Computed values

| Formula | Symmetry | Method | B_0 [GPa] |
|---|---|---|---|
| KNa2Bi intermetallic | Fm-3m, no. 225 | PBEsol+D3(BJ) | 21 |
| Rb4Na2AsP | P-6m2 | PBEsol | 15 |
| WCu5 intermetallic | P-62m, no. 189 | PBEsol | 196 |
| BaAl2AgGe (barium aluminum silver germanide) | I4mm, no. 107 | PBEsol | 63 |
| Y3S2 (yttrium sulfide) | R-3m, no. 166 | HSE06 | 76 |
| Ti3Ir intermetallic | Fm-3m, no. 225 | MACE-MPA-0 (machine-learned potential) | 185 |
| HfTi2Ga intermetallic | P4/mmm, no. 123 | PET-MAD-S 1.6 (machine-learned potential) | 99 |
| NbOsSb (niobium osmium antimonide) | F-43m, no. 216 | GAM | 175 |
| LaAgZn2Al intermetallic | Imm2, no. 44 | MACE-MPA-0 (machine-learned potential) | 67 |
| ordered In0.8Al0.2P0.2As0.8 | Imm2, no. 44 | PET-OMAD-S (machine-learned potential) | 58 |
| LaAuO3 (lanthanum gold oxide) | Ama2, no. 40 | PBEsol | 114 |
| Pd9AgAu2 | P-3m1 | PBEsol | 192 |